Calculated properties

Q: What does r²SCAN+U give for NbO6V2 (space group P1, No. 1)?
A: The computed band gap is 1.10 eV.